{"formula": "MoMnCo2", "sg": "P4/mmm", "case": "neutral Mn vacancy, 32-atom cell", "xc": "PBEsol", "electronic density of states near the Fermi level (within about 0.4 eV) [states/eV per atom]": 0.985, "spin polarization P close to the Fermi level [%]": -2.45, "total magnetization of the cell [μB]": 6.616, "maximum local spin moment [μB]": 1.411}
{"formula": "Pb4SSeTe2", "sg": "No. 166", "case": "As_{Se}, substituted fraction x = 1/4", "xc": "PET-OMAD-S (machine-learned potential)", "substitution energy E_sub [eV]": 1.2}
{"formula": "Ti4NbRu5", "sg": "No. 123", "case": "(110) facet, film thickness 6.5 Å", "xc": "r2SCAN+SOC", "electronic density of states near the Fermi level (within about 0.2 eV) [states/eV per atom]": 0.729}
{"formula": "TiMnTe4", "sg": "No. 164", "case": "Sb_{Te} (next to 3 Ti), substituted fraction x = 1/16", "xc": "LDA", "remark": "doubtful: it includes the strain energy of another functional's geometry", "substitution energy E_sub [eV]": 0.9}
{"formula": "In4B4P2Sb5As", "sg": "No. 42", "xc": "LDA", "electronic density of states near the Fermi level (within about 0.4 eV) [states/eV per atom]": 0.129}
{"formula": "Zr4C2TeSe", "sg": "No. 187", "case": "(11-20) facet, film thickness 6.9 Å", "xc": "HSE06", "E_vac − EF [eV]": 3.6}
{"formula": "ScInSe2", "sg": "No. 160", "case": "As_{Se} (site 1 of 2), substituted fraction x = 1/26", "xc": "PBEsol", "electronic density of states near the Fermi level (within about 0.4 eV) [states/eV per atom]": 0.091}
{"formula": "RuPt4Pd", "sg": "P4/mmm", "case": "(110) surface, 7.7 Å film", "xc": "rev-vdW-DF2", "E_vac − EF [eV]": 5.7}
{"formula": "SnSb2Te4", "sg": "C2/m", "xc": "HSE06", "calculated energy band gap [eV]": 0.5}
{"formula": "CuAg3Bi2O6", "sg": "Pc", "xc": "SevenNet-0 (machine-learned potential)", "maximum zone-centre vibrational frequency of the computational cell [cm-1]": 543.5}
{"formula": "ZrTiMo2C4", "sg": "No. 12", "case": "(010) facet, film thickness 7.7 Å", "xc": "v2-sregTM", "E_vac − EF [eV]": 3.8}
{"formula": "In3AlPAs3", "sg": "No. 25", "case": "Ga_{Al}, substituted fraction x = 1/4", "xc": "HSE06", "calculated largest energy gap near the Fermi level [eV]": 0.943, "calculated HOMO-LUMO energy gap ΔEHL [eV]": 0.943}
{"formula": "In4Ga3Sb7", "sg": "No. 8", "case": "Sb_{Ga}[0] (site 1 of 3), cell size N_atoms = 42", "xc": "r2SCAN+rVV10", "remark": "doubtful", "total magnetization of the cell [μB]": 0.444, "maximum local spin moment [μB]": 0.067}
{"formula": "ilmenite-type LiNbO3", "sg": "R-3", "case": "Hg substituting for Li, 1 in 8", "xc": "optB88-vdW", "total magnetization of the cell [μB]": 0.987, "maximum local spin moment [μB]": 0.318}
{"formula": "TaNb4", "sg": "No. 87", "case": "Sc_{Ta}, substituted fraction x = 1/5", "xc": "r2SCAN+SOC", "electronic density of states near the Fermi level (within about 0.4 eV) [states/eV per atom]": 1.339}
{"formula": "ilmenite FeTiO3", "sg": "R-3", "xc": "r2SCAN", "maximum local spin moment [μB]": 3.709, "expt.": "ordered moment = 4 μB (for Fe, approximate, neutron diffraction)"}